[LAK on r2SCAN geometries] amorphous oxide with a metal composition of In:Ga:Zn = 3:1:1, In atom (neighbours O at 2.13, 2.14, 2.17 and 2.38 Å; nearest metal Zn at 3.06 Å; 2.32 Å from the defect) with the most spin in its sphere at an O vacancy holding one H (charge 0; as H on metal; the missing O was bonded to 2 In and 2 Zn; nearest metals Zn at 1.9 Å, In at 2.3 Å, In at 2.3 Å, Zn at 2.5 Å and Zn at 3.1 Å) (remark: not checked against measurements; a learned potential made the glass; it may ionize in a larger cell; the isotropic part lacks core polarization; this form is never the stable one in HSE06): isotropic ¹¹⁵In hyperfine coupling = 4819 MHz, principal ¹¹⁵In hyperfine value (smallest in size) = 4733 MHz, principal ¹¹⁵In hyperfine value (middle in size) = 4738 MHz, principal ¹¹⁵In hyperfine value (largest in size) = 4988 MHz
[LAK on r2SCAN geometries] amorphous In-Ga oxide (In:Ga = 1:5), In atom (neighbours O at 2.09, 2.10, 2.11 and 2.54 Å; nearest metal Ga at 3.17 Å; 1.84 Å from the defect) with the most spin in its sphere at an O vacancy with one H 3.9 Å away (charge 0; as H on metal; the missing O was bonded to 1 In and 2 Ga; the metals nearest to the vacant site are Ga at 1.8 Å, In at 1.8 Å, Ga at 2.3 Å, In at 3.3 Å and Ga at 3.5 Å) (remark: not checked against measurements; a learned potential made the glass; the isotropic part lacks core polarization; this form is never the stable one in HSE06): isotropic ¹¹⁵In hyperfine coupling = 2614 MHz, principal ¹¹⁵In hyperfine value (smallest in size) = 2538 MHz, principal ¹¹⁵In hyperfine value (middle in size) = 2540 MHz, principal ¹¹⁵In hyperfine value (largest in size) = 2764 MHz
[LAK on r2SCAN geometries] glassy InGaZnO4, In atom (neighbours O at 2.07, 2.10, 2.17, 2.17 and 2.18 Å; nearest metal Ga at 3.02 Å; 4.96 Å from the defect) at an O vacancy holding one H (charge 0; as H on metal; the missing O was bonded to 3 In and 1 Zn; nearest metals Zn at 1.8 Å, In at 2.2 Å, In at 2.4 Å, In at 2.4 Å and Ga at 3.7 Å) (remark: not checked against measurements; a learned potential made the glass; it may ionize in a larger cell; the isotropic part lacks core polarization; this form is never the stable one in HSE06): isotropic ¹¹⁵In hyperfine coupling = 87.0 MHz, principal ¹¹⁵In hyperfine value (smallest in size) = 83.0 MHz, principal ¹¹⁵In hyperfine value (middle in size) = 83.0 MHz, principal ¹¹⁵In hyperfine value (largest in size) = 94.0 MHz
[LAK on r2SCAN geometries] amorphous In-Zn-O with In:Zn = 1:5, In atom (neighbours O at 2.13, 2.15, 2.17 and 2.32 Å; H at 2.22 Å; nearest metal Zn at 2.79 Å; 2.15 Å from the defect) with the most spin in its sphere at an O vacancy holding one H (charge 0; as H on metal; the missing O was bonded to 2 In and 1 Zn; nearest metals Zn at 2.0 Å, In at 2.1 Å, In at 2.6 Å, Zn at 2.8 Å and Zn at 3.0 Å) (remark: not checked against measurements; a learned potential made the glass; it may ionize in a larger cell; the isotropic part lacks core polarization; this form is never the stable one in HSE06): isotropic ¹¹⁵In hyperfine coupling = 2442 MHz, principal ¹¹⁵In hyperfine value (smallest in size) = 2364 MHz, principal ¹¹⁵In hyperfine value (middle in size) = 2369 MHz, principal ¹¹⁵In hyperfine value (largest in size) = 2594 MHz
[r2SCAN meta-GGA] amorphous In-Ga-Zn oxide (In:Ga:Zn = 1:1:4), In atom (neighbours O at 2.13, 2.22, 2.22 and 2.25 Å; H at 1.95 Å; nearest metal Zn at 3.15 Å; 1.95 Å from the defect) at an O vacancy with one H 3.6 Å away (charge 0; as H on metal; the missing O was bonded to 2 In and 2 Zn; the metals nearest to the vacant site are In at 1.9 Å, In at 2.2 Å, Zn at 2.3 Å, Zn at 2.5 Å and In at 3.5 Å) (remark: not checked against measurements; a learned potential made the glass; it may ionize in a larger cell; this method's Ga and In couplings were 30 to 70% too small in two measured radicals; the isotropic part lacks core polarization; this form is never the stable one in HSE06): isotropic ¹¹⁵In hyperfine coupling = 982 MHz, principal ¹¹⁵In hyperfine value (smallest in size) = 932 MHz, principal ¹¹⁵In hyperfine value (middle in size) = 934 MHz, principal ¹¹⁵In hyperfine value (largest in size) = 1082 MHz